Simulation summary

Q: What does r2SCAN meta-GGA give for Mn3Pd5 in Cmmm?
A: The γ (most stable face and termination) is 1.56 J/m2 and the work function of the most stable termination of the lowest-energy surface is 4.57 eV.

Q: What does r²SCAN+rVV10 give for IrTa6W5 in Immm?
A: The γ (most stable face and termination) is 3.14 J/m2.

Q: What does r²SCAN+rVV10 give for BiInPb3 in P21/m?
A: The γ (most stable face and termination) is 0.44 J/m2 and the work function of the most stable termination of the lowest-energy surface is 3.99 eV.

Task: estimate the r2SCAN meta-GGA result for RhScSi2 in Pnma.
Answer: γ (most stable face and termination) 1.57 J/m2 and work function of the most stable termination of the lowest-energy surface 4.31 eV

Q: What does r2SCAN meta-GGA give for Co4FeMn3 in P4/mmm?
A: The γ (most stable face and termination) is 1.57 J/m2 and the work function of the most stable termination of the lowest-energy surface is 3.82 eV.

Q: What does r2SCAN meta-GGA give for ScZr in P-6m2?
A: The γ (most stable face and termination) is 1.20 J/m2 and the work function of the most stable termination of the lowest-energy surface is 3.91 eV.

Task: estimate the r2SCAN meta-GGA result for OSc6Zr2 in P-3m1.
Answer: γ (most stable face and termination) 1.38 J/m2

Q: What does r2SCAN meta-GGA give for C2GaHf3 in P63/mmc?
A: The γ (most stable face and termination) is 1.99 J/m2 and the work function of the most stable termination of the lowest-energy surface is 4.51 eV.

Q: What does r²SCAN+rVV10 give for ScNi4Zn in F-43m?
A: The γ (most stable face and termination) is 2.00 J/m2 and the work function of the most stable termination of the lowest-energy surface is 4.58 eV.

Task: estimate the r²SCAN+rVV10 result for Al2MnSi in P42/mnm.
Answer: γ (most stable face and termination) 1.55 J/m2 and work function of the most stable termination of the lowest-energy surface 4.08 eV

Task: estimate the r2SCAN meta-GGA result for Al2AuGd in Cmcm.
Answer: γ (most stable face and termination) 1.27 J/m2

Q: What does r2SCAN meta-GGA give for Hf2S (dihafnium sulfide) in P63/mmc?
A: The γ (most stable face and termination) is 1.47 J/m2 and the work function of the most stable termination of the lowest-energy surface is 4.93 eV.

Q: What does r²SCAN+rVV10 give for SrCe2Cu4Ge4 in Immm?
A: The γ (most stable face and termination) is 1.15 J/m2.

Q: What does r2SCAN meta-GGA give for CoMn5 in Cmmm?
A: The γ (most stable face and termination) is 1.56 J/m2 and the work function of the most stable termination of the lowest-energy surface is 4.36 eV.

Q: What does r²SCAN+rVV10 give for ullmannite-type PdSbTe?
A: The γ (most stable face and termination) is 0.57 J/m2 and the work function of the most stable termination of the lowest-energy surface is 4.69 eV.

Q: What does r2SCAN meta-GGA give for Sc4SeS2 in R-3m?
A: The γ (most stable face and termination) is 0.72 J/m2 and the work function of the most stable termination of the lowest-energy surface is 3.11 eV.

Task: estimate the r2SCAN meta-GGA result for Y4Zn3In in R-3m.
Answer: γ (most stable face and termination) 1.07 J/m2 and work function of the most stable termination of the lowest-energy surface 3.78 eV

Task: estimate the r2SCAN meta-GGA result for SiTa2V3 in P63/mmc.
Answer: γ (most stable face and termination) 2.40 J/m2 and work function of the most stable termination of the lowest-energy surface 4.74 eV

Task: estimate the r²SCAN+rVV10 result for L21 InNi2Sc.
Answer: γ (most stable face and termination) 1.45 J/m2 and work function of the most stable termination of the lowest-energy surface 4.19 eV

Q: What does r²SCAN+rVV10 give for CGe2Mo2Th in P4/mbm?
A: The γ (most stable face and termination) is 1.05 J/m2 and the work function of the most stable termination of the lowest-energy surface is 4.40 eV.

Q: What does r²SCAN+rVV10 give for Ba2Bi3 in Immm?
A: The γ (most stable face and termination) is 0.49 J/m2 and the work function of the most stable termination of the lowest-energy surface is 3.23 eV.

Q: What does r2SCAN meta-GGA give for Al3Hf2 in Fdd2?
A: The γ (most stable face and termination) is 1.89 J/m2.

Q: What does r2SCAN meta-GGA give for Mn13Fe3 in P4/mmm?
A: The γ (most stable face and termination) is 1.86 J/m2.

Task: estimate the r2SCAN meta-GGA result for CaCuSi2 in P21/m.
Answer: γ (most stable face and termination) 0.89 J/m2 and work function of the most stable termination of the lowest-energy surface 2.86 eV